Simulation summary

V_O near the interface of Al₂O₃ with cation-terminated In₀.₅Ga₀.₅As(001), 0.1 Å into the In0.5Ga0.5As from interface 1, the upper cation-terminated (001) face of In0.5Ga0.5As against Al2O3, total charge +2, reaction: H in the O vacancy + H on a nearby anion → the vacancy + H2 by r2SCAN meta-GGA (remark: one path at one site in one model; the products have a lower arrangement; only H's modes are counted, with one too many at the saddle; not checked against measurements) -> zero-point correction to the forward barrier (with hydrogen) -0.088 eV, zero-point correction to the forward barrier (with deuterium) -0.062 eV, zero-point correction to the reverse barrier (with hydrogen) -0.009 eV, zero-point correction to the reverse barrier (with deuterium) -0.006 eV, zero-point correction to the reaction energy (with hydrogen) -0.080 eV, zero-point correction to the reaction energy (with deuterium) -0.056 eV
Si dangling bond backed by two C and one N near the nitrided SiO₂/4H-SiC(112̄0) interface, 0.6 Å into the 4H-SiC from interface 2, total charge -1, reaction: Si-H → bare Si + H in a nearby bond by r2SCAN meta-GGA (remark: one path at one site in one model; the bonds that change differ from those named; only H's modes are counted; the same calculation in HSE06 missed its lab check) -> zero-point correction to the forward barrier (with hydrogen) -0.082 eV, zero-point correction to the forward barrier (with deuterium) -0.058 eV, zero-point correction to the reverse barrier (with hydrogen) -0.103 eV, zero-point correction to the reverse barrier (with deuterium) -0.073 eV, zero-point correction to the reaction energy (with hydrogen) 0.021 eV, zero-point correction to the reaction energy (with deuterium) 0.015 eV
near-interface N vacancy in Si₃N₄/Si(001), 2.1 Å into the amorphous Si3N4 from interface 1, total charge +2, reaction: H in the N vacancy → the vacancy + H on a nearby anion by r2SCAN meta-GGA (remark: one path at one site in one model; the products have a lower arrangement; only H's modes are counted; not checked against measurements) -> zero-point correction to the forward barrier (with hydrogen) -0.093 eV, zero-point correction to the forward barrier (with deuterium) -0.066 eV, zero-point correction to the reverse barrier (with hydrogen) -0.187 eV, zero-point correction to the reverse barrier (with deuterium) -0.132 eV, zero-point correction to the reaction energy (with hydrogen) 0.094 eV, zero-point correction to the reaction energy (with deuterium) 0.066 eV
threefold-coordinated N with a dangling bond (bonded to three Ga) near the Al₂O₃/GaN(0001) interface, 1.0 Å into the GaN from interface 2, the N face, (000-1), of GaN against Al2O3, total charge 0, reaction: N• + H2 → N-H + H by r2SCAN meta-GGA (remark: one path at one site in one model; the start is hardly a minimum; only H's modes are counted; not checked against measurements) -> zero-point correction to the forward barrier (with hydrogen) -0.023 eV, zero-point correction to the forward barrier (with deuterium) -0.016 eV, zero-point correction to the reverse barrier (with hydrogen) -0.010 eV, zero-point correction to the reverse barrier (with deuterium) -0.007 eV, zero-point correction to the reaction energy (with hydrogen) -0.013 eV, zero-point correction to the reaction energy (with deuterium) -0.009 eV
vacant O site near the boundary between non-crystalline HfO₂ and non-crystalline In₃GaZn₂O₈, 1.2 Å into the amorphous HfO2 from interface 2, total charge 0, reaction: the O vacancy + H2 → 2 H on its cations by r2SCAN meta-GGA (remark: one path at one site in one model; an end point may not be fully relaxed; may include a change elsewhere in the stack; more than one step, with one saddle converged; the path dips below its start; the reactants have a lower arrangement; only H's modes are counted, with one too many at the saddle; not checked against measurements) -> zero-point correction to the forward barrier (with hydrogen) -0.118 eV, zero-point correction to the forward barrier (with deuterium) -0.083 eV, zero-point correction to the reverse barrier (with hydrogen) -0.078 eV, zero-point correction to the reverse barrier (with deuterium) -0.055 eV, zero-point correction to the reaction energy (with hydrogen) -0.039 eV, zero-point correction to the reaction energy (with deuterium) -0.028 eV
regular O atom near the interface of amorphous Al2O3 on β-Ga2O3(-201), 5.4 Å into the amorphous Al2O3 from interface 2, total charge +1, reaction: O-H → H on another O, sought towards the channel's middle by r2SCAN meta-GGA (remark: one path at one site in one model; the reactants have a lower arrangement; the products have a lower arrangement; only H's modes are counted; not checked against measurements) -> zero-point correction to the forward barrier (with hydrogen) -0.132 eV, zero-point correction to the forward barrier (with deuterium) -0.093 eV, zero-point correction to the reverse barrier (with hydrogen) -0.140 eV, zero-point correction to the reverse barrier (with deuterium) -0.099 eV, zero-point correction to the reaction energy (with hydrogen) 0.008 eV, zero-point correction to the reaction energy (with deuterium) 0.006 eV
vacant O site near the boundary between non-crystalline HfO₂ and non-crystalline SiO₂, 5.4 Å into the amorphous SiO2 from interface 1, total charge +1, reaction: Si-H-Si → Si-Si + H on a nearby anion by r2SCAN meta-GGA (remark: one path at one site in one model; only H's modes are counted; not checked against measurements) -> zero-point correction to the forward barrier (with hydrogen) -0.090 eV, zero-point correction to the forward barrier (with deuterium) -0.063 eV, zero-point correction to the reverse barrier (with hydrogen) -0.129 eV, zero-point correction to the reverse barrier (with deuterium) -0.091 eV, zero-point correction to the reaction energy (with hydrogen) 0.039 eV, zero-point correction to the reaction energy (with deuterium) 0.028 eV
an O vacancy near the interface of SiO2 on Si(001), 0.0 Å into the Si from interface 1, total charge 0, reaction: Si-Si + HF → Si-F + H-Si by r2SCAN meta-GGA (remark: one path at one site in one model; an end point may not be fully relaxed; more than one step, with one saddle converged; the path dips below its start; the path dips below its end; the reactants have a lower arrangement; only H's modes are counted; not checked against measurements) -> zero-point correction to the forward barrier (with hydrogen) -0.136 eV, zero-point correction to the forward barrier (with deuterium) -0.096 eV, zero-point correction to the reverse barrier (with hydrogen) -0.103 eV, zero-point correction to the reverse barrier (with deuterium) -0.073 eV, zero-point correction to the reaction energy (with hydrogen) -0.033 eV, zero-point correction to the reaction energy (with deuterium) -0.023 eV
N dangling bond bonded to two Si and one Ga, close to the interface of Si₃N₄ on polar GaN faces, 1.1 Å into the amorphous Si3N4 from interface 1, the Ga face, (0001), of GaN against Si3N4, total charge 0, reaction: N• + H2 → N-H + H by r2SCAN meta-GGA (remark: one path at one site in one model; the released atom ends up bonded, not free; the products have a lower arrangement; only H's modes are counted; not checked against measurements) -> zero-point correction to the forward barrier (with hydrogen) -0.014 eV, zero-point correction to the forward barrier (with deuterium) -0.010 eV, zero-point correction to the reverse barrier (with hydrogen) -0.001 eV, zero-point correction to the reverse barrier (with deuterium) -0.001 eV, zero-point correction to the reaction energy (with hydrogen) -0.013 eV, zero-point correction to the reaction energy (with deuterium) -0.010 eV
vacant O site near the boundary between non-crystalline ZrO₂ and non-crystalline SiO₂, 1.2 Å into the amorphous ZrO2 from interface 1, total charge +1, reaction: H in the O vacancy → the vacancy + H on a nearby anion by r2SCAN meta-GGA (remark: one path at one site in one model; an end point may not be fully relaxed; may include a change elsewhere in the stack; more than one step, with one saddle converged; the path dips below its start; the products have a lower arrangement; only H's modes are counted; not checked against measurements) -> zero-point correction to the forward barrier (with hydrogen) -0.051 eV, zero-point correction to the forward barrier (with deuterium) -0.036 eV, zero-point correction to the reverse barrier (with hydrogen) -0.164 eV, zero-point correction to the reverse barrier (with deuterium) -0.116 eV, zero-point correction to the reaction energy (with hydrogen) 0.113 eV, zero-point correction to the reaction energy (with deuterium) 0.080 eV
ordinary Zn–O bond in the vicinity of the interface of amorphous SiO₂ on amorphous InGaZnO₄, 0.6 Å into the amorphous SiO2 from interface 1, total charge 0, reaction: Zn-O + HCl → Zn-Cl + H-O by r2SCAN meta-GGA (remark: one path at one site in one model; only H's modes are counted, with one too many at the saddle; not checked against measurements) -> zero-point correction to the forward barrier (with hydrogen) 0.056 eV, zero-point correction to the forward barrier (with deuterium) 0.040 eV, zero-point correction to the reverse barrier (with hydrogen) -0.038 eV, zero-point correction to the reverse barrier (with deuterium) -0.027 eV, zero-point correction to the reaction energy (with hydrogen) 0.094 eV, zero-point correction to the reaction energy (with deuterium) 0.066 eV
ordinary In–O bond in the vicinity of the interface of amorphous Al₂O₃ on amorphous InGaZnO₄, 2.0 Å into the amorphous InGaZnO4 from interface 1, total charge 0, reaction: In-O + H2O → In-OH + H-O by r2SCAN meta-GGA (remark: one path at one site in one model; the bonds that change differ from those named; only H's modes are counted, with one too many at the saddle; not checked against measurements) -> zero-point correction to the forward barrier (with hydrogen) -0.004 eV, zero-point correction to the forward barrier (with deuterium) -0.003 eV, zero-point correction to the reverse barrier (with hydrogen) -0.004 eV, zero-point correction to the reverse barrier (with deuterium) -0.003 eV, zero-point correction to the reaction energy (with hydrogen) 0.000 eV, zero-point correction to the reaction energy (with deuterium) 0.000 eV